the gas-phase reaction FeF3 → FeF2 + F was studied in CCSD(T)//PBE0-D3(BJ), where its ΔH_diss(298 K) of the bond equals 356.4 kJ/mol.